Simulation summary

- MgCd₈ intermetallic (No. 139): HSE06 volume 22.1 Å³ per atom
- strontium palladium germanide (Sr₂PdGe₂) (No. 12), (0 1 0)-oriented surface, 8.8 Å thin film: vdW-DF3-opt2 (remark: doubtful: it includes the strain energy of another functional's geometry) surface energy 0.91 J/m²
- chi-WCo₃, Ti substitutional on W (Ti_W), 1/6 substitution: PET-OMat-S (machine-learned potential) substitution energy -0.90 eV
- cesium lithium gallium oxide (Cs₂Li₃GaO₄) (No. 72), Na substitutional on Li (Na_Li) (site 2 of 2), 1/12 substitution: vdW-DF-cx (remark: doubtful: it includes the strain energy of another functional's geometry) substitution energy 1.12 eV
- silicon(II) sulfide (No. 36), sheet, 4-layer-thick film: HSE06+D3 ionization potential 5.37 eV
- SrO3 (Aea2), (100) surface, 8.8 Å film: r2SCAN electron affinity 1.45 eV
- calcium cobalt arsenide (CaCo₆As₄) (No. 187), Rh substitutional on Co (Rh_Co) (11-fold site), 1/18 substitution: rev-vdW-DF2 (remark: doubtful: it includes the strain energy of another functional's geometry) substitution energy -0.33 eV
- ordered Sb₂S₀.₅Se₀.₅Te₂ (No. 8): r²SCAN+D3(BJ) mean electron effective mass 0.14 electron masses
- In₂ScAg₂Pd intermetallic (No. 139): PBEsol density of states within about 0.4 eV of the Fermi level 0.302 states/eV per atom, energy of mixing from In2ScPd3 and In2ScAg3 in the P4/mmm structure -15.84 meV/atom
- Ti₄MnCo₅ intermetallic (No. 123), (1 1 0)-oriented surface, 8.3 Å thin film: PBEsol net magnetic moment 0.48 μB per atom
- ScZrPSe (112̄0) (No. 160), 3.7 Å thin film: r2SCAN mean distance to the nearest neighbour 2.507 Å, distance between the film's outermost nuclei 2.548 Å, shortest distance between two atoms 2.457 Å
- molybdenum nickel silicide (MoNi₂Si₃) (No. 26): HSE06 density of states within about 0.4 eV of the Fermi level 0.163 states/eV per atom